First-principles data

At the r2SCAN level, ordered CuIn₀.₅Al₀.₅Se₂ (#82) ((001) biaxial strain, ε = +0.75%) shows a calculated smallest direct gap of 0.662 eV.

According to DD-PBE0, CaZn5S4Se2 (P3m1) has a calculated smallest direct gap of 2.718 eV.

At the r2SCAN0 level, SrZrN2 (R-3m) (+1.2% biaxial strain in the (0001) plane) shows a calculated smallest direct gap of 2.640 eV.

At the TASK level, AgCd2InS4 (I-42m) (at 6 GPa) shows a calculated smallest direct gap of 2.122 eV.